Computed values

We ran RPA@r2SCAN on AlGa<sub>2</sub>N<sub>3</sub> in C222<sub>1</sub> and found that its formation energy is -0.9 eV per atom.